Calculations on Mg3La3AuIn2 (P-62m, no. 189) with PBEsol yield a bulk modulus B of 52 GPa.
With PET-OMat-S (machine-learned potential), we obtain for Mo8Rh4Al3Ni (I4/mmm, no. 139) a bulk modulus B of 214 GPa.
Calculations on Cd2ZnS2Te (P3m1, no. 156) with Stillinger-Weber (force field) yield a bulk modulus B of 68 GPa.
With PET-MAD-S 1.6 (machine-learned potential), we obtain for AgZnCdGaTe4 (Pm, no. 6) a bulk modulus B of 42 GPa.
With rVV10, we obtain for NbReS4 (P-1, no. 2) a bulk modulus B of 49 GPa.
With SevenNet-0+D3(BJ) (machine-learned potential), we obtain for CdHg5O6 (P-1, no. 2) a bulk modulus B of 47 GPa.
With PBEsol, we obtain for Ag2In5Sn (Cm) a bulk modulus B of 49 GPa.
With PET-MAD-S 1.6+D3(BJ) (machine-learned potential), we obtain for ZnCN2 (R-3m) a bulk modulus B of 122 GPa.
With PET-OMat-S (machine-learned potential), we obtain for Y2S2Te (Immm, no. 71) a bulk modulus B of 47 GPa.
Calculations on Rb2PdBr4Cl2 (I4/mmm, no. 139) with PET-OMAD-S (machine-learned potential) yield a bulk modulus B of 13 GPa.
With PET-OMat-S (machine-learned potential), we obtain for Mn2Fe10Pt2CoNi (Imm2, no. 44) a bulk modulus B of 143 GPa.
With PBEsol, we obtain for Cs3RbSc4S8 (R3m, no. 160) a bulk modulus B of 50 GPa.
Calculations on TaNbN2 (P3m1, no. 156) with PBEsol yield a bulk modulus B of 353 GPa.
Calculations on Rb3K2CuP2 (R-3m, no. 166) with PBEsol yield a bulk modulus B of 20 GPa.
Calculations on Hf2ZrMo3N6 (P-62m, no. 189) with PET-OMat-S (machine-learned potential) yield a bulk modulus B of 294 GPa.
Calculations on MgHfAs2 (R3m, no. 160) with PET-OMAD-S (machine-learned potential) yield a bulk modulus B of 80 GPa.